{"formula": "(100) WTiO4 surface", "sg": "I-4m2, #119", "case": "7.9 Å thick film", "xc": "PBE", "surface energy [J/m²]": 0.80}
{"formula": "Ga3Al2As3Sb2", "sg": "R3m", "case": "(11-20) surface, 8.3 Å film", "xc": "PET-OMat-S (machine-learned potential)", "surface energy [J/m²]": 0.49}
{"formula": "TiAl4", "sg": "C2/m", "case": "(001) surface, 10.2 Å film", "xc": "WC", "remark": "doubtful: it includes the strain energy of another functional's geometry", "surface energy [J/m²]": 1.37}
{"formula": "(11-20) ordered Ga0.5Al0.5As surface", "sg": "P3m1, #156", "case": "8.0 Å thick film", "xc": "WC", "remark": "doubtful: it includes the strain energy of another functional's geometry", "surface energy [J/m²]": 0.69}
{"formula": "(001) Na2CuInP2 surface", "sg": "P-4m2, #115", "case": "14.2 Å thick film", "xc": "PET-OMat-S (machine-learned potential)", "surface energy [J/m²]": 0.22}
{"formula": "(100) BAl2P2As surface", "sg": "Imm2, #44", "case": "3.7 Å thick film", "xc": "PBE+D3(BJ)", "remark": "doubtful: it includes the strain energy of another functional's geometry", "surface energy [J/m²]": 0.93}
{"formula": "(111) Au surface", "sg": "Fm-3m, #225", "case": "9.4 Å thick film", "xc": "MACE-MPA-0 (machine-learned potential)", "surface energy [J/m²]": 0.69, "experiment": "Au (fcc, Fm-3m): mean surface energy = 1.4 J/m²"}
{"formula": "(0001) Pt3In2 surface", "sg": "P63/mmc, #194", "case": "6.9 Å thick film", "xc": "PET-OMat-S (machine-learned potential)", "surface energy [J/m²]": 0.68}
{"formula": "(100) orthorhombic Cu2GeSe3 surface", "sg": "Imm2, #44", "case": "8.0 Å thick film", "xc": "PBEsol", "surface energy [J/m²]": 0.36}
{"formula": "Au2O3", "sg": "Fdd2", "case": "(010) surface, 6.5 Å film", "xc": "PBE", "surface energy [J/m²]": 1.07}
{"formula": "Zn2SSe", "sg": "P3m1", "case": "(11-20) surface, 7.8 Å film", "xc": "LDA", "remark": "doubtful: it includes the strain energy of another functional's geometry", "surface energy [J/m²]": 0.50}
{"formula": "(001) W2MoSi6 surface", "sg": "C222, #21", "case": "6.6 Å thick film", "xc": "PBE", "remark": "doubtful: it includes the strain energy of another functional's geometry", "surface energy [J/m²]": 2.07}